Simulation summary

| crystal | symmetry | system | theory | remark | result |
|---|---|---|---|---|---|
| quartz (SiO$_{2}$) | P3$_{2}$21, trigonal | N interstitial (N$_{i}$), charge -2, spin 1/2, about C1 symmetry, nucleus: Si with 4 O at 1.68 to 1.76 Å and 1 N at 1.73 Å, 1.73 Å from the atom with the most spin | DD-PBE0 on HSE06 geometries | this charge is never the stable one | spin density integrated over the atom's Voronoi cell -0.003 electrons |
| amorphous InGaZnO4 of low density (4.75 g/cm³) | - | O atom (bonded to 2 In and 2 Ga; 3.58 Å from the defect) at an O vacancy (charge 0; the missing O was bonded to 3 In; nearest metals In at 1.9 Å, In at 2.1 Å, In at 2.4 Å, Ga at 3.3 Å and Ga at 3.6 Å) | r2SCAN | such values missed their lab check; a learned potential made the glass | ¹⁷O quadrupolar coupling constant C_Q 3.03 MHz; quadrupolar asymmetry parameter η$_{Q}$ 0.46 |
| HfO$_{2}$($\bar{1}$11) (monoclinic, fluorinated, 18.3 F/nm²) | - | one impact of a neutral 25 eV Ar atom, incident along the normal, aimed at a point 0.1 Å from the highest Hf atom, on a line that passes 0.54 Å from F 1.8 Å above the top and 0.10 Å from Hf at the top, slab at 0 K, at the moment of the greatest force on the projectile | r2SCAN | not checked against measurements; one trajectory, not a mean | potential energy relative to the slab at rest and the projectile at infinity 9.07 eV |
| the reaction AlHF2* → AlF2* + H* on Mo(110) | - | - | rev-vdW-DF2 | - | transition-state Al–H bond length for the bond being broken 2.37 Å; absolute value of the transition-state imaginary frequency, frozen slab 266 cm⁻¹; net Bader charge of the adsorbate at the transition state -0.52 e; zero-point energy correction to the forward activation energy -0.03 eV |